{"compound": "Mg₂SnS₄", "space_group": "Cmc2₁", "method": "LDA", "remark": "doubtful", "direction-averaged hole mass mh (harmonic mean) [m_0]": 0.842}
{"compound": "HfTi₇B₄N₄", "space_group": "Cm", "method": "r2SCAN", "density of states within about 0.4 eV of the Fermi energy [states/eV per atom]": 0.371}
{"compound": "Ti₃Ru₃IrPt₂Sn₃", "space_group": "Imm2", "method": "PBEsol", "remark": "doubtful: the average over energy may be far from the value at the Fermi level itself, and can even change the other way", "density of states within about 0.4 eV of the Fermi energy [states/eV per atom]": 0.391}
{"compound": "In₄AlAsSb₄", "space_group": "R3m", "system": "-0.5% equibiaxial strain in (0001)", "method": "r2SCAN", "average volume per atom [A^3/atom]": 32.4}
{"compound": "Fr₂KI₃", "space_group": "P3̄m1", "system": "ordered P3m1 structure with 33% unlike-atom pairs", "method": "PBEsol", "computed VBM–CBM gap [eV]": 3.51}
{"compound": "C8H2I4O4", "space_group": "C2/m", "system": "at 4.5 GPa", "method": "DD-RSH-CAM", "computed direct gap Eg,dir [eV]": 3.394}
{"compound": "MgAuAs", "space_group": "P6₃/mmc", "system": "lattice fixed to that of MgAuP", "method": "r2SCAN", "average nearest-neighbor distance ⟨dNN⟩ [Å]": 2.608, "average distance from the As site to its 3 nearest neighbors [Å]": 2.406}
{"compound": "In3Ga4P3Sb4", "space_group": "R3m", "method": "PET-MAD-S 1.6 (machine-learned potential)", "lowest Γ-point phonon frequency excluding acoustic modes (imaginary reported as negative) [cm^-1]": 25.99}
{"compound": "Sn2Cu5S7", "space_group": "C2", "system": "-1.2% biaxial strain in the (100) plane", "method": "WC", "density of states within about 0.4 eV of the Fermi energy [states/eV per atom]": 0.343, "energy difference ΔE with respect to the unstrained lattice [meV atom⁻¹]": 1.590, "average of the two in-plane principal stresses (tension taken as positive) [GPa]": -1.104}
{"compound": "Cs₂LiCrH₆", "space_group": "P3̄m1", "system": "ferromagnetic (0001) sheets with alternating magnetization", "method": "SOGGA", "net spin moment [μ_B/atom]": 0.00}
{"compound": "NaCu₇O₄", "space_group": "C2/m", "method": "rSCAN", "remark": "doubtful: it includes the strain energy of another functional's geometry", "formation energy [eV/atom]": -0.63}
{"compound": "Ge₂SnTe₄", "space_group": "C2/m", "system": "-0.8% equibiaxial strain in (001)", "method": "r2SCAN", "unit-cell parameter a [Å]": 15.83, "length of lattice vector b [Å]": 4.074, "lattice parameter c [Å]": 7.295, "density [g/cm3]": 6.094, "average nearest-neighbor distance ⟨dNN⟩ [Å]": 2.898, "shortest Te–neighbor distance in the first coordination shell [Å]": 2.819}
{"compound": "FeTa₂TeS₅", "space_group": "Cm", "method": "LDA", "computed VBM–CBM gap [eV]": 0.00}
{"compound": "In₂SiO₅", "space_group": "Pnma", "method": "HSE06", "computed direct gap Eg,dir [eV]": 4.021}
{"compound": "CuInSnSe₄", "space_group": "Imma", "method": "PET-OMat-S (machine-learned potential)", "formation energy [eV/atom]": -0.37}
{"compound": "CrV₂CN₂", "space_group": "I4/mmm", "method": "PET-OMat-S (machine-learned potential)", "remark": "not the ground state", "elastic stiffness coefficient c44 [GPa]": 112.4, "Poisson's ratio (Hill)": 0.279, "longitudinal acoustic velocity (polycrystalline average) [km/s]": 8.537, "transverse sound velocity vt of the polycrystalline aggregate [km/s]": 4.724, "Debye temperature from elastic constants [K]": 760.5}
{"compound": "Zn₄SSePo₂", "space_group": "I4̄2m", "system": "+1% [110] uniaxial strain", "method": "PBEsol", "energy difference ΔE with respect to the unstrained lattice [meV atom⁻¹]": 0.458, "stress along the uniaxial loading direction (positive for tension) [GPa]": 0.651}
{"compound": "La4SeS3O4", "space_group": "Cm", "system": "at 4 GPa", "method": "PBEsol+D3", "remark": "doubtful", "direction-averaged hole mass mh (harmonic mean) [m_0]": 0.860}
{"compound": "Pb₃P₄", "space_group": "P4̄3m", "method": "OFR2", "formation energy [eV/atom]": 0.31}
{"compound": "LaOH", "space_group": "F-43m", "method": "HSEsol", "computed VBM–CBM gap [eV]": 4.65}
{"compound": "Ce₂Pt₄ZnAl₃", "space_group": "P4̄m2", "method": "PET-OMat-S (machine-learned potential)", "average volume per atom [A^3/atom]": 19.0}
{"compound": "Fe3Pd", "space_group": "Immm", "method": "PBEsol", "net spin moment [μ_B/atom]": 2.10}
{"compound": "Cs3Cl2Br", "space_group": "P-6m2", "system": "+1.6% uniaxial strain along [0001], other dimensions held", "method": "PBEsol", "computed direct gap Eg,dir [eV]": 4.378}
{"compound": "barium iron tantalate (Ba₂FeTaO₆)", "space_group": "P4/mmm", "system": "+1.6% equibiaxial strain in (001)", "method": "r2SCAN", "remark": "not the ground state", "relative change in the (001) interplanar spacing [%]": -1.492}